Computed values

crystal	space group	functional	hole effective density of states (Nv) at 300 K [cm⁻³]	energy separation to the next valence band of the same spin [eV]	absolute VBM↑–VBM↓ separation [eV]
Ba2AmTaO6	R-3	r²SCAN	4.4e+20	0.00	2.47